Simulation summary

OH-terminated amorphous SiO$_2$ (4.1 OH/nm²), reaction O-Si(nPr)Cl2* + H2O → O-Si(nPr)Cl(OH)* + HCl (co-reactant's ligand exchange; following O-H* + Si(nPr)Cl3 → O-Si(nPr)Cl2* + HCl; the grafted Si is bonded to one O of the surface), 1.45 nm² surface cell by transition-state theory on r2SCAN+rVV10 (remark: this method missed its lab check on barriers; a lower path may exist; one patch of a glass that a learned potential made) → log10 r (r in s⁻¹ per free site), from the gas phase at 1 Torr and 100 °C -3.0, log10 r (r in s⁻¹ per free site), from the gas phase at 1 Torr and 200 °C -2.1, log10 r (r in s⁻¹ per free site), from the gas phase at 1 Torr and 300 °C -1.5, log10 r (r in s⁻¹ per free site), from the gas phase at 1 Torr and 400 °C -1.1, log10 k$_{ads}$→TS (k in s⁻¹) at 100 °C 0.8, log10 k$_{ads}$→TS (k in s⁻¹) at 200 °C 3.1
otherwise H-covered Si(001)-2×1, reaction Si3H8(g) → Si2H5* + SiH3* (dissociative adsorption) at the two atoms of one dimer (bare Ge and bare Ge), 2.36 nm² cell by transition-state theory on RPBE//r2SCAN+rVV10 (remark: r2SCAN+rVV10 missed its lab check on barriers) → log10 r (r in s⁻¹ per free site), from the gas phase at 1 Torr and 400 °C -8.0, log10 r (r in s⁻¹ per free site), from the gas phase at 1 Torr and 600 °C -6.1, log10 r (r in s⁻¹ per free site), from the gas phase at 1 Torr and 800 °C -4.8, log10 r (r in s⁻¹ per free site), from the gas phase at 1 Torr and 1000 °C -4.0
clean Si(001)-2x1, reaction NH3(g) → NH2* + H* (dissociative adsorption) at the two atoms of one dimer (bare Si and bare Si), 2.36 nm² surface cell by transition-state theory on rev-vdW-DF2//r2SCAN+rVV10 (remark: r2SCAN+rVV10 missed its lab check on barriers) → log10 r (r in s⁻¹ per free site), from the gas phase at 1 Torr and 1000 °C 4.6, log10 k$_{ads}$→TS (k in s⁻¹) at 400 °C 6.8, log10 k$_{ads}$→TS (k in s⁻¹) at 600 °C 8.2, log10 k$_{ads}$→TS (k in s⁻¹) at 800 °C 9.0, log10 k$_{ads}$→TS (k in s⁻¹) at 1000 °C 9.6
F-terminated Ge(100)-(2×1) (one F per dimer atom), etch step (*Ge)2(*GeF)GeF + HF(g) → (*Ge)2GeF2 + *GeHF (HF breaking the Ge-Ge dimer bond), 1.28 nm² surface cell by transition-state theory on RPBE//r2SCAN+rVV10 (remark: r2SCAN+rVV10 missed its lab check on barriers) → log₁₀ of the barrier-crossing rate (s⁻¹ per free site) from the gas phase at 25 °C and 1 Torr -15.2, log₁₀ of the barrier-crossing rate (s⁻¹ per free site) from the gas phase at 250 °C and 1 Torr -7.3, log₁₀ of the barrier-crossing rate (s⁻¹ per free site) from the gas phase at 600 °C and 1 Torr -2.9